At the HSE06 on r2SCAN geometries level, an O atom (bonded to 1 Ga and 2 Zn; to 1 Ga and 3 Zn without the defect; 2.82 Å from the defect) at an O vacancy (charge 0; the missing O was bonded to 2 Ga and 1 Zn; nearest metals Zn at 1.5 Å, Ga at 1.6 Å, Ga at 1.8 Å, Ga at 3.1 Å and Ga at 3.3 Å) in Ga-Zn-O in the amorphous phase (Ga:Zn at. ratio 2:1) (remark: such values missed their lab check; a learned potential made the glass) shows a ¹⁷O NMR quadrupolar coupling parameter C_Q of 4.44 MHz.
At the r²SCAN level, diffusion of W along the coincidence interface between Ir(111) and Ti-terminated TiN(111) (commensurate 16:13 interface supercell, rotated 13.9°, TiN strained 0.8%/0.8%) (remark: this method missed its lab check; an idealized interface; metastable, as the host can rebuild around the defect) shows an energy of the W–vacancy pair on the Ir lattice sites above the W ground-state configuration there of 1.22 eV.
At the rev-vdW-DF2 level, the reaction ZrF4(g) + 2 Si2H6(g) → ZrSi2(s) + 2 SiF2(g) + 6 H2(g) (remark: this method missed its lab check, putting depositions too far uphill) shows a reaction energy without zero-point or thermal corrections of 1.54 eV, a Gibbs free energy of reaction at 200 °C and 1 bar partial pressure of each gas of -1.36 eV, a Gibbs free energy of reaction at 300 °C and 1 bar partial pressure of each gas of -1.90 eV and a Gibbs free energy of reaction at 400 °C and 1 bar partial pressure of each gas of -2.45 eV.
According to HSE06, the F_O–P_Si pair in sinoite (Si2N2O) (ground-state configuration in each charge state) (remark: not checked against measurements) has a relaxation volume in charge state +1 with the Fermi level at the valence band maximum of 3.1 Å3 and a ΔV_rel (q = +1, EF = EC) of 12.4 Å3.
According to r2SCAN on r2SCAN+rVV10 geometries, a Cl atom (in Cl3HOV; bonded to V; accepting 2 H bonds from O) of the adsorbed product of the step O-H* + VOCl3 → O-VCl3(OH)* on (101) surface of α-cristobalite SiO2 with a single-silanol density of 4.9 nm⁻² (at a coverage of 0.61/nm²) (remark: the product may have lower forms) has a Bader atomic charge q(Cl) in the electronic ground state of -0.63 e, a Bader charge of Cl with the core hole (hole charge included) of 0.04 e and a core-hole-induced increase in the adsorbate's Bader electron count (overestimates CT) of 0.17.
At the r2SCAN+rVV10//rev-vdW-DF2 level, H2O2* → 2 OH* on O-precovered Mo(110) (10.7 O/nm²) (supercell area of 1.12 nm²) (remark: the same calculation in rev-vdW-DF2 missed its lab check on clean surfaces' barriers; the layer has a lower arrangement that the search missed; any barrier to entering the layer is left out; no saddle, as the path falls straight to the products; the top lies below the separated reactants or products) shows an apparent activation energy along the proposed path, relative to the reactant in the gas phase of -1.04 eV.
According to LAK on r2SCAN geometries, an O atom (bonded to 2 Ga and 1 Zn; 3.46 Å from the defect) at an O vacancy (charge 0; the missing O was bonded to 3 Ga; nearest metals Ga at 1.5 Å, Ga at 1.8 Å, Ga at 2.4 Å, Zn at 3.2 Å and Ga at 3.5 Å) in Ga-Zn-O in the amorphous phase (Ga:Zn at. ratio 5:1) (remark: such values missed their lab check; a learned potential made the glass) has a ¹⁷O NMR quadrupolar coupling parameter C_Q of 5.42 MHz.
According to r²SCAN, an O atom (bonded to 1 In and 2 Ga; 3.27 Å from the defect) at an O vacancy holding one H (charge -1; as H on metal; the missing O was bonded to 1 In and 2 Ga; nearest metals In at 1.8 Å, Ga at 2.0 Å, Ga at 2.2 Å, Ga at 3.3 Å and Ga at 3.5 Å) in In-Ga-O in the amorphous phase (In:Ga at. ratio 1:5) (remark: not checked against measurements; a learned potential made the glass; metals trap two of the electrons, and in HSE06 such forms are almost never as stable as charge +1; without the cell's charged background, about 0.2 eV higher per unit of positive charge; with the core hole its sign may differ) has an initial-state O 1s core-level binding energy shift relative to the O average in the defect-free film of -0.20 eV and an initial-state contribution to the O 1s binding energy shift, referenced to the same atom with no defect present of 0.14 eV.
According to optB88-vdW//rev-vdW-DF2, dissociation of adsorbed SiClOCH(CH3)2 into adsorbed CH3CH(CH3)O and SiCl on Si/Ti-terminated C54-TiSi2(131) (axis setting a < b < c) (remark: the same calculation in rev-vdW-DF2 missed its lab check) has an activation energy from the adsorbed reactant of 0.41 eV.
At the RPBE//rev-vdW-DF2 level, the reaction Al(CH3)I* → Al(CH3)* + I* on Cu(111) (remark: a bond is so stretched that an adsorbate may be little more than its pieces) shows an activation energy from the adsorbed reactant of 0.06 eV.
At the r2SCAN + one-dimensional multiphonon theory with HSE06 coupling level, the H_i–O_i pair in monoclinic Ga2O3 (total magnetic moment 1 μB for q = 0 and 0 μB for q = -1, metastable configuration at q = 0) (remark: one charge is never the lowest (negative U); such values missed their lab check badly, and real capture can be far faster) shows a direct nonradiative multiphonon electron capture cross section at T = 300 K, initial charge state 0 of 3.7e-15 cm².
According to PBEsol with a finer k-mesh on r2SCAN+rVV10 geometries, a shorted metal-ferroelectric-metal structure of Pca2_1 Hf0.5Zr0.5O2(001) with Ta-terminated TaN(111) as top and bottom electrodes (8 cation planes thick, ordered alloy, rock-salt TaN strained to fit the film, abrupt single-domain model, polarization counted from cubic fluorite, with 1/2 O removed and 1/2 F added for each outermost cation at its top interface, polarized away from the top interface) (remark: not checked against measurements; an electrode reconstructed in the reference capacitor; includes any change in the interface's reconstruction) has an energy change from the stoichiometric interface (relative to O2 and F2 at 0 K, uncorrected) of 0.79 eV per O replaced.
According to r²SCAN, wz-Zn0.67Mg0.33O with Si and compensating vacancies on 4.17% and 4.17% of the cation lattice sites, respectively (fully relaxed, one Zn28Mg16Si2O48 SQS, uniform switching through the layered hexagonal (P6_3/mmc) structure) (remark: the same calculation in r2SCAN+rVV10 missed its lab check; real films switch at far lower fields) has a homogeneous-switching coercive field from the path's steepest slope, forward of 13.9 MV/cm and an intrinsic Ec from the steepest slope of the path (backward) of 12.4 MV/cm.
According to r²SCAN, a Zn atom (bonded to 4 O; 2.93 Å from the defect) at interstitial H (charge +1; as a hydroxyl; nearest metals Zn at 2.2 Å, Ga at 2.5 Å, Zn at 2.5 Å, Zn at 2.9 Å and Ga at 3.0 Å) in Ga-Zn-O in the amorphous phase (Ga:Zn at. ratio 1:2) (remark: not checked against measurements; a learned potential made the glass; without the cell's charged background, about 0.2 eV higher per unit of positive charge; with the core hole its sign may differ) has an initial-state Zn 1s core-level binding energy shift relative to the Zn average in the defect-free film of 0.42 eV and an initial-state contribution to the Zn 1s binding energy shift, referenced to the same atom with no defect present of 0.12 eV.
At the r²SCAN level, polar orthorhombic (Pca21) Hf0.5Zr0.5O2 with Ge on 3.12% of the cation sites and Ce on 3.12% of the cation sites (stress-free, one quasi-random Hf15Zr15GeCeO64 cell, single domain, axis 1 the long one and 3 along the polarization as counted from fluorite) (remark: not checked against measurements) shows a stiffness coefficient C11 of 333 GPa, a stiffness coefficient C22 of 390 GPa, a stiffness coefficient C33 of 388 GPa, a stiffness coefficient C23 of 131 GPa, a stiffness coefficient C13 of 100 GPa and a stiffness coefficient C12 of 130 GPa.
At the r2SCAN+rVV10 level, an adsorbed Pd monomer on TiN(111) precovered with one monolayer of O in the positions of the next N atoms (remark: this method missed its lab check on metal adatoms; an idealized termination) shows an atomic adsorption energy with respect to the isolated atom (negative means binding) of -1.826 eV.
According to HSE06, the Al_Ge–V_O pair in alpha-quartz GeO2 (charge 0, spin 1/2, about C1 symmetry, nucleus: Ge with 4 O at 1.73 to 1.75 Å, 3.17 Å from the atom with the most spin) (remark: the isotropic part lacks core polarization) has an a_iso(⁷³Ge) of -23.6 MHz and an anisotropic ⁷³Ge hyperfine coupling constant b (A∥ = a + 2b) of -1.10 MHz.
According to ωB97M-V/SMD//B3LYP-D4, the first transition state in the aqueous cleavage of the Si-H bond of SiH(CH3)2-H (a cluster model of hydrogen-rich SiC or SiCO) by OH⁻ (3 further explicit waters, etchant at 1 mol/L, associative path; at this point: Si-O forms) has a Wiberg bond order (WBO) of the silicon–hydrogen bond to the leaving group of 0.91, an IAO charge on the central Si atom of 1.04 e, an IAO charge q(H) of the leaving atom of -0.20 e and a Si-O Wiberg bond order (forming bond) of 0.21.
According to HSE06 on r2SCAN+rVV10 geometries, HfO2:Y (Pca2₁, 12.5% cation-site substitution, 3.12% of O sites vacant for charge balance) ((001)-oriented film at +2% epitaxial strain, biaxial, one Hf28Y4O62 special quasirandom structure, uniform switching through the t-phase) (remark: not checked against measurements; the tetragonal structure is distorted; the reversed state isn't stable) has an energy barrier to the tetragonal phase of 31.8 meV per formula unit.
According to HSEsol, F on O's site next to Ga on Sn's site in rutile SnO2 in P42/mnm (in its lowest form at each charge) (remark: the supercell may bias an open shell's anisotropy; not checked against measurements) has a lowest diagonal component of the elastic dipole tensor in its principal axes, for charge state +1 and a Fermi level at the valence band edge (positive if it swells the crystal) of -13.9 eV, a middle eigenvalue of the elastic dipole tensor, charge state +1, EF at the valence band maximum (positive for lattice expansion) of -4.5 eV and a maximum eigenvalue of the elastic dipole tensor Pij for q = +1 and EF = E_VBM (positive = expansive) of 6.6 eV.
At the RPBE//r2SCAN+rVV10 level, the reaction Al* + F* + HCl(g) → AlCl* + HF(g) at a top Al atom (originally bonded to 3 F and 3 O) on fluorinated α-Al2O3(0001), with 10.2 F per nm² (in a rebuilt form of the surface, 1.37 nm² cell) (remark: not checked against measurements; the surface has many rebuilt forms, and lower ones may exist) shows a ΔE_uptake of the ligand of 0.09 eV.
According to PBEsol on HSE06 geometries, the point defect Ag_Si in 3C-SiC in F-43m (3C structure, net charge -1, electron spin 1, approximate point group C3v) has a summed spin population Σρ(Ag) of 0.32 electrons, a summed spin population Σρ(C) of 1.47 electrons and a summed spin population Σρ(Si) of 0.21 electrons.
At the r²SCAN level, a Zn atom (bonded to 5 O; 3.33 Å from the defect) at interstitial H (charge -1; as H on metal; nearest metals Zn at 1.6 Å, Zn at 1.7 Å, In at 2.9 Å, In at 2.9 Å and Zn at 3.0 Å) in amorphous In-Ga-Zn oxide (In:Ga:Zn = 1:1:4) (remark: such values missed their lab check; a learned potential made the glass; usually not the lowest form at this charge) shows an electric quadrupole interaction constant C_Q(⁶⁷Zn) of -8.4 MHz and a quadrupolar asymmetry parameter ηQ of 0.28.
At the HSE06 level, the point defect Pd_Zr in monoclinic ZrO2 in P21/c (charge +2, spin 1, about C1 symmetry, nucleus: O with 1 Pd at 1.99 Å and 2 Zr at 2.33 to 2.45 Å, with the most spin) (remark: a lower, rearranged state exists) shows an isotropic part of the ¹⁷O hyperfine tensor of -31.3 MHz, an axial component of the ¹⁷O hyperfine tensor, (A∥ − A_iso)/2 of -62.1 MHz, a ¹⁷O quadrupole coupling constant of -12.0 MHz, an electric field gradient asymmetry parameter of 0.79, a net spin within the atom's Voronoi cell of 0.887 electrons and an integrated s spin density inside the atomic PAW sphere of 0.014 electrons.